Compound; Space group; Case; Method; Remark; Result; experiment
Ag2ZnGeS4; Pc, no. 7; -; DFT (r2SCAN); -; volume per atom 21.5 Å³/atom; -
MgNb2Rh3; P4/mmm, no. 123; -; PET-OMat-S (machine-learned potential); -; bulk modulus B_0 158 GPa; -
Rb2CaCdAs2; P-4m2, no. 115; -; DFT (r2SCAN); -; "density 4.139 g/cm^3; average nearest-neighbor distance 3.141 Å; lattice constant a 4.818 Å; lattice constant c 8.180 Å; average distance from the Ca site to its 4 nearest neighbors 2.889 Å"; -
RbBeAs; P-6m2, no. 187; -; DFT-LDA; -; volume per atom 22.9 Å³/atom; -
Ti3RhPt2; P4/mmm, no. 123; -; DFT (PBEsol); -; "c-axis resistivity scaling figure of merit (ρ_0λ) 7.162 10⁻¹⁶ Ω m²; Poisson's ratio (Voigt–Reuss–Hill average) 0.343; aggregate compressional wave velocity V_P 5.141 km s⁻¹; polycrystalline transverse sound velocity 2.514 km s⁻¹; Debye temperature from elastic constants 342.4 K"; -
GaAlPN; Pmm2, no. 25; -; PET-MAD-S 1.6 (machine-learned potential); -; bulk modulus B_0 124 GPa; -
Cd3Mn3Se4Te2; P3m1; on the lattice of Mg3Mn3Se4Te2; DFT-LDA; -; net spin moment 1.22 μB/atom; -
GaAl4BAs6; Cm; on the lattice of GaAl4BP6; DFT (r2SCAN); -; lowest zone-center optical phonon frequency (negative if imaginary) 50.46 1/cm; -
Sr4PbTe4Se; Cm; -; hybrid DFT (HSE06); -; calculated band gap 2.38 eV; -
Ba2SrCd2; P-3m1; -; hybrid DFT (HSE06); -; volume per atom 44.2 Å³/atom; -
La3InCu4O8; R-3m; -; DFT (PBEsol); -; "ω_max(Γ) of the simulation cell 651.2 1/cm; formation energy referenced to the R-3m phases of LaCuO2 and InCuO2 48.44 meV per atom; modulus of rigidity (Hill average) 27.05 GPa; modulus of elasticity (Hill average) 75.17 GPa; elastic stiffness constant C11 157.8 GPa; elastic stiffness constant C12 74.29 GPa"; -
Cs5K3S2Se2; Cm, no. 8; -2.4% [100] uniaxial strain; DFT (PBEsol); -; "lowest zone-center optical phonon frequency (negative if imaginary) 33.61 1/cm; mean high-frequency relative permittivity 3.561; directionally averaged long-wavelength refractive index 1.887"; -
ZnIn2SnO6; R3; -2.4% uniaxial strain along [0001]; hybrid DFT (HSE06); -; calculated band gap 2.98 eV; -
BaHSCl; P6_3mc, no. 186; -; r2SCAN+D3(BJ)-ATM; -; low-frequency dielectric constant 7.8; -
Ta2Pd; P4/nmm, no. 129; [001], [100] shear strain component = +0.75%; rMS-RPBEl; -; calculated band gap 0.00 eV; -
In2MnZnF6; Fm-3m, no. 225; (110)-plane biaxial strain: +1%; DFT (PBEsol); -; volume per atom 14.5 Å³/atom; -
Ta2Nb2Co4SiGe3; I-42m, no. 121; -; HLE17; doubtful; reciprocal of the direction-averaged inverse hole effective mass 0.546 m0; -
RbCu2VS4; Ama2, no. 40; -; DFT (PBEsol); -; heat of formation -0.87 eV/atom; -
diyttrium tritelluride; R-3c, no. 167; -; DFT (r2SCAN); -; "lowest zone-center optical phonon frequency (negative if imaginary) 47.69 1/cm; lattice thermal conductivity at 300 K, averaged over x, y and z 2.677 W m⁻¹ K⁻¹; phonon thermal conductivity κ_ph in the plane normal to c at 300 K 2.174 W m⁻¹ K⁻¹; lattice thermal conductivity κ_L along c at 300 K 3.682 W m⁻¹ K⁻¹; isotropic average of the lattice thermal conductivity tensor at 300 K in the absence of isotopic disorder 2.700 W m⁻¹ K⁻¹"; -
Ca2TeI2; R-3m, no. 166; at the lattice parameters of Sr2TeI2; r2SCAN+rVV10; -; "average nearest-neighbor distance 3.209 Å; average distance from the Ca site to its 6 nearest neighbors 3.230 Å"; -
Hg2Be4S3Se3; P3m1, no. 156; -; hybrid DFT (HSE06); -; "density 5.550 g/cm^3; average nearest-neighbor distance 2.195 Å; lattice constant a 3.754 Å; lattice constant c 18.89 Å; average distance from the Be site to its 4 nearest neighbors 2.233 Å"; -
MnCo2S4; P-1, no. 2; -; DFT (PBEsol); not the ground state; "density of states within about 0.4 eV of the Fermi energy 0.653 states/eV per atom; spin polarization ratio near the Fermi energy -0.43 %; max. atomic spin moment m_s 1.560 μB"; -
MnWPt10; C2/m; -; AM05; not the ground state; net spin moment 0.38 μB/atom; -
rock-salt zinc monoxide; Fm-3m, no. 225; -0.75% [001] uniaxial strain; DD-RSH-CAM; -; calculated minimum direct band gap 4.614 eV; unstrained ZnO (P63mc): band gap = 3.2 eV (300 K)
wurtzite ZnTe; P63mc; +3% biaxial strain in the (11-20) plane, other dimensions held; PBEsol+D3(BJ); -; "strain energy E_s 18.14 meV per atom; half-trace of the in-plane stress tensor (compression negative) 3.277 GPa"; -
Cs3AgTe; P6_3/m, no. 176; -; DFT (r2SCAN); -; "lattice constant a 10.05 Å; lattice constant c 5.619 Å; density 4.282 g/cm^3; average nearest-neighbor distance 3.447 Å"; -
RbKAu2SeS; Amm2, no. 38; (001)-plane biaxial strain: -0.5%; DFT (r2SCAN); -; low-frequency dielectric constant 8.5; -
RbCa2Cl5; Immm, no. 71; [010], [100] shear strain component = +2.4%; hybrid DFT (HSE06); -; lowest zone-center optical phonon frequency (negative if imaginary) 32.48 1/cm; -
NbWMo; P3m1, no. 156; -; hybrid DFT (HSE06); -; "density of states within about 0.2 eV of the Fermi energy 0.418 states/eV per atom; average band velocity magnitude at E_F 8.668 10⁵ m/s"; -
yttrium trialuminide; R-3m, no. 166; -; DFT (r2SCAN); -; "elastic stiffness constant C33 180.7 GPa; elastic stiffness constant C44 69.25 GPa; Poisson's ratio (Voigt–Reuss–Hill average) 0.168; aggregate compressional wave velocity V_P 6.915 km s⁻¹; polycrystalline transverse sound velocity 4.367 km s⁻¹; Debye temperature from elastic constants 535.5 K"; -
InGaAl2B2Sb6; Cm, no. 8; -; vdW-DF3-opt2; doubtful: it includes the strain energy of another functional's geometry; heat of formation 0.22 eV/atom; -
TiNi5; Cmmm; -; MACE-MPA-0 (machine-learned potential); -; lowest zone-center optical phonon frequency (negative if imaginary) 151.7 1/cm; -